Calculated properties

Compound & Space group & Functional & Bulk modulus B_0 [GPa] \\
\hline
CaB2Se4 & Cccm & GGA-PBEsol & 44 \\
Ba2UCoO6 & Fm-3m, No. 225 & MACE-MPA-0 (machine-learned potential) & 98 \\
ordered Hf0.75Zr0.25N & Pm-3m, No. 221 & PET-MAD-S 1.6 (machine-learned potential) & 225 \\
Sr2Zr2N5 & P4/mmm & SG4 & 116 \\